Simulation summary

Calculations on Ru(EtCp)2 adsorbed on Ru(10-11) with detailed balance with unit sticking on r2SCAN+rVV10//rev-vdW-DF2 (remark: the same calculation in rev-vdW-DF2 missed its lab check on binding energies) yield a log10 of the rate constant for desorption in s⁻¹ at 200 °C of -4.7, a log10 of the rate constant for desorption in s⁻¹ at 300 °C of -0.7 and a log10 of the rate constant for desorption in s⁻¹ at 400 °C of 2.0.
Calculations on interstitial F in monoclinic HfO2 (P21/c) (charge -1) with r2SCAN yield a QTAIM charge of a single Hf atom 2.1 Å away from the defect centre of 2.67 e, a mean QTAIM charge q(O) of 2 atoms 2.3 Å from the centre of the defect of -1.27 e, a QTAIM charge of a single Hf atom 2.3 Å away from the defect centre of 2.66 e, a mean QTAIM charge q(O) of 2 atoms 2.4 Å from the centre of the defect of -1.31 e, a QTAIM charge of a single Hf atom 2.5 Å away from the defect centre of 2.67 e and a QTAIM charge of a single O atom 2.5 Å away from the defect centre of -1.35 e.
Calculations on hydrogen interstitial defect in a-Ga-Zn-O, Ga/Zn = 2/1 (site average, EF at the conduction-band edge, referenced to ½H2) with HSE06 (remark: a learned potential made the glass; not checked against measurements) yield a formation energy in charge state +1 of -0.05 eV, a formation energy in charge state -1 of 0.28 eV and a defect formation energy ΔEf(q = -1) with q = -1 limited to hydride geometries of 0.50 eV.
With r2SCAN on r2SCAN+rVV10 geometries, we obtain for the reaction Si-H + H2O → Si-OH + H2 of one molecule with one Si-H bond in amorphous hydrogenated silicon-rich nitride (SiN:H) with 13 atomic percent hydrogen (simulation cell Si52N56H16) (at one 1.48 Å bond picked as typical, with the attacked Si bonded to 1 H, 2 N and 1 Si, and the leaving H to 1 Si) (remark: barely checked against measurements; the glass is a bond-switching model; probably about 0.2 eV too low, to judge by coupled cluster on molecules) a ΔE‡ (relative to the separated gas molecule and glass) of 1.55 eV and a reaction barrier measured from the molecule's most stable state beside the bond of 1.46 eV.
Calculations on the reaction MoCl5 → MoCl4* + Cl* at a full inhibitor layer of 1,3-diisopropylimidazol-2-ylidene (bound by IiPr → IiPr*; 0.9 per nm²) on OH-terminated amorphous Al2O3 (7.2 OH nm⁻²) (1.11 nm² slab cell, gas phase at 10 Pa) with transition-state theory on r2SCAN+rVV10 (remark: not checked against measurements; a product has no bond to the surface, and might desorb; a surface atom is drawn up, over an unknown barrier; from a constrained structure, not a true saddle; one patch of a glass that a learned potential made; the product can fall back, so it assumes a further step that takes 1 s; the slab has a lower form; with estimated vibrations) yield a log10 of the site-normalised net rate (s⁻¹) at 250 °C, parallel reactions not considered of 3.0, a log10 of the site-normalised net rate (s⁻¹) at 400 °C, parallel reactions not considered of 3.1 and a log10 of the site-normalised net rate (s⁻¹) at 550 °C, parallel reactions not considered of 0.2.
Calculations on an isolated pair of neutral Sn atoms (lowest electronic state found, the interaction energy over the bare nuclei's repulsion) with scalar-relativistic r2SCAN (remark: not checked against measurements) yield a screening function of the repulsive pair potential at 2.4 Å of -0.000133.
With PBEsol (partly with r2SCAN force constants) + T-matrix and Boltzmann transport, we obtain for fluorine in an interstitial position (F_i) in 3C-SiC (charge state +1, free-carrier scattering neglected, defect concentration 1 × 10²⁰ cm⁻³) (remark: the same calculation in r2SCAN missed its lab check on dopants that give free carriers; the defect's scattering is probably a little low; may not be converged in the phonon mesh; from a small supercell, whose images affect the defect strongly; rough, as an atom is too loosely held to be harmonic) a decrease in the lattice contribution to the thermal conductivity at 300 K of 42 % and an excess thermal resistivity at 300 K of 1.5 m K/kW.
Calculations on a Ga atom (with a share of the trapped electrons; neighbours O at 1.86, 1.87 and 1.87 Å; nearest metal Ga at 2.58 Å; 1.6 Å from the defect) at an O vacancy (charge 0; the missing O was bonded to 2 Ga and 1 Zn; nearest metals Ga at 1.5 Å, Ga at 1.6 Å, Zn at 2.1 Å, Zn at 3.4 Å and Ga at 3.5 Å) in amorphous In-Ga-Zn oxide (In:Ga:Zn = 1:2:1) with r2SCAN (remark: a learned potential made the glass) yield an increase in s-electron count within the atomic sphere relative to the same atom without the defect of 0.05.
With r2SCAN+rVV10, we obtain for an N atom (in C6H19HfN4; bonded to 2 H and N; accepting an H bond from N) of the adsorbed product of the step N-Hf(NEtMe)3* + N2H4 → N-Hf(NEtMe)2(NHNH2)* + HNEtMe (earlier: Hf(NEtMe)4 binds at N-H and loses NEtMe as HNEtMe) on β-Si3N4(0001) with 6.0 NH2 and 6.0 NH per nm² (coverage 0.67 per nm²) (remark: the product may have lower forms) a N-H bond distance of 1.02 Å, a N–N bond length of 1.43 Å, a H-bond distance as acceptor, measured to the H on the donor N of 1.94 Å and a height above the topmost non-hydrogen atom of the adsorbate-free surface of 1.7 Å.
Calculations on copper diffusing interstitially in orthorhombic Mo2C (Pbcn) (axes a < c < b) with PBEsol on r2SCAN geometries (remark: not checked against measurements) yield a migration energy along [001] of 1.61 eV, an activation energy for migration in three dimensions of 2.32 eV and a transition-state solution energy of Cu, highest saddle, vs. elemental bulk Cu of 5.47 eV.
Calculations on polar orthorhombic (Pca21) HfO2 with Gd on 6.25% of the cation sites and compensating vacancies on 1.56% of the O sites (stress-free, one quasi-random Hf30Gd2O63 cell) with r2SCAN+rVV10 yield a Born effective charge Z* of Gd (average) of 4.02 e, a Born effective charge Z* of Hf (average) of 5.17 e and a Born effective charge Z* of O (average) of -2.59 e.
With PBEsol, we obtain for a single Pd adatom on clean Si(100)-p(2×2) with buckled dimers (remark: the same calculation in r2SCAN+rVV10 missed its lab check on barriers) a hopping diffusion barrier E_hop along the lowest-barrier direction of 0.648 eV and an activation energy for adatom hopping in the second easiest direction of 0.850 eV.
Calculations on the reaction O-H* + MoOCl4 → O-MoOCl3* + HCl on α-cristobalite SiO2(101) with 4.9 single silanols per nm² (1.63 nm² cell) with HSE06-D3(BJ)//r2SCAN+rVV10 (remark: not checked against measurements) yield a reaction energy with the products still adsorbed, referenced to the separated reactants of -0.81 eV, a ΔEr for non-interacting reactants going to non-interacting products of -0.36 eV and a gaseous product desorption energy of 0.46 eV.
Calculations on a single Mo atom adsorbed on the Cu(111) surface at 1/4 ML Cl coverage with r2SCAN+rVV10 (remark: this method missed its lab check on metal adatoms; the adatom is metastable, as it's lower once it enters or rearranges the surface; functionals disagree on its spin; the added element's arrangement is assumed) yield an energy of adsorption from the free atom (negative for stable adsorption) of -3.880 eV.
Calculations on an isolated system of two neutral tungsten atoms (most stable electronic state found within the spin-unrestricted approach) with scalar-relativistic r2SCAN (remark: spin-contaminated, so the true ground state's may differ) yield a number of unpaired electrons (nα − nβ) at r = 1.4 Å of 0.00, a number of unpaired electrons (nα − nβ) at r = 1.5 Å of 0.00 and a number of unpaired electrons (nα − nβ) at r = 2 Å of 0.00.
With B3LYP-D4/C-PCM with no outer waters, we obtain for [RuOF3(OH)(H2O)](aq) (distorted octahedral coordination, spin singlet) a min. bond length (Ru-F) of 1.892 Å, a maximum Ru–F bond length of 1.920 Å, a Ru–O(oxo) bond distance of 1.614 Å, a Ru–O(hydroxo) bond length of 1.855 Å and a Ru–OH2 bond length of 2.308 Å.